Computed values

## LuCuSi in P63/mmc, La substituting for Lu, 1 in 8
SOGGA results
DOS within ~0.4 eV of E$_F$: 0.418 states/eV per atom

## GaNb$_3$Ru$_4$ in R$\bar{3}$m, #166, palladium substitutional on ruthenium ($\mathrm{Pd_{Ru}}$) (next to 3 Ga, 5 Nb and 6 Ru), 25% Pd substitution
WC results
DOS within ~0.4 eV of E$_F$: 0.805 states/eV per atom

## zircon-type HoO$_4$P, (110) facet, slab thickness = 7.3 Å
PBEsol results
magnetic moment: 0.67 μ_B/atom

## FeMn$_5$Ni$_4$ in P4/m, #83
EV93 results
magnetic moment: 2.34 μ_B/atom